First-principles data

| compound | space group | system | method | result |
|---|---|---|---|---|
| intermetallic MnFe$_4$Pt$_2$Ni$_3$ | Pm, no. 6 | uniaxial [010] strain of +1% | DFT-PBE | DOS near E$_F$ (about ±0.2 eV) 0.698 states/eV per atom; spin polarization P close to the Fermi level -43.71 %; largest local magnetic moment (spin contribution) 3.381 μB; strain energy 0.710 meV/atom; axial stress under uniaxial loading (tensile positive) 2.066 GPa |
| intermetallic CoAuAl$_3$ | P3m1, no. 156 | +2% strain along [0001], no Poisson relaxation | DFT (LDA) | DOS near E$_F$ (about ±0.2 eV) 0.228 states/eV per atom; strain energy 4.940 meV/atom; axial stress under uniaxial loading (tensile positive) 5.295 GPa |